First-principles data

crystal; symmetry; system; theory; remark; result
La2GaTe; Cmcm; (001)-oriented surface, film thickness 4.4 Å; HSE06; doubtful: it includes the strain energy of another functional's geometry; E_surf 0.79 J/m²
Rh3Sn4; -; (100) film, about 12 Å thick, with Ni for the outermost Rh; r2SCAN; -; mean density of states in a window of roughly ±0.2 eV centred on EF 0.525 states/eV per atom
KGaH2; Cmcm; (001) surface, 13.5 Å film; HISS; -; electron affinity χ 2.53 eV
MnCo; P-3m1; -; HISS; -; computed bandgap 0.00 eV
Sc5SeS5; P-1; Hf dopant on a Sc site (Hf_Sc) (site 2 of 3), substituted fraction x = 1/15; HISS; -; mean density of states in a window of roughly ±0.4 eV centred on EF 0.285 states/eV per atom
Zr3RuRh2; P-3m1; -; HSE06; -; mean density of states in a window of roughly ±0.4 eV centred on EF 0.700 states/eV per atom
Ca3Ni2Ga4; C2/m; -; PBEsol; -; average volume per atom 19.7 Å³/atom
La3Cu2Zn; P4/mmm; (110)-oriented surface, film thickness 10.3 Å; rev-vdW-DF2; -; work function Φ 2.98 eV
ordered WS0.25Te1.75; P3m1; neutral S-on-Te antisite (S_Te) (site 1 of 7), supercell of 36 atoms; r2SCAN+rVV10; -; "average displacement of first-nearest-neighbor atoms away from the defect site -0.114 Å; largest displacement of a host atom 0.117 Å"
CrB-type niobium monoboride; -; (100)-oriented surface, film thickness 6.6 Å; r2SCAN; -; E_surf 4.00 J/m²
MoNiSi; Pnma; (100)-oriented surface, film thickness 11.9 Å; HSE06; -; work function Φ 4.82 eV
Ti4TaRu; C2/m; (110)-oriented surface, film thickness 11.6 Å; LDA; -; work function Φ 3.70 eV
Ba4Hf3O10; I4/mmm; Sr dopant on a Ba site (Sr_Ba) (9-fold site), substituted fraction x = 1/8; r2SCAN; -; energy of substitution 0.08 eV
MoPt2; Immm; (100)-oriented surface, film thickness 9.6 Å; r2SCAN; -; "average nearest-neighbor distance 2.607 Å; height difference between the highest and lowest nuclei in the film 8.060 Å; shortest interatomic distance 2.413 Å"
HfTiSiGe; P2_1/m; (010)-oriented surface, film thickness 3.7 Å; PBEsol; -; E_surf 1.98 J/m²
ZnCuAl4O8; F-43m; -; AM05; -; computed bandgap 0.00 eV